DFT results

* Cd3F2Br4 [I4/mmm]: PBEsol (remark: doubtful) directional harmonic mean hole mass ⟨1/m_h*⟩⁻¹ 1.360 m0
* Cs4Mg2SbAsI2 [P1]: HSE03 (remark: doubtful: it includes the strain energy of another functional's geometry) mixing energy relative to Cs2MgAsI and Cs2MgSbI in the Ima2 structure -0.582 meV/atom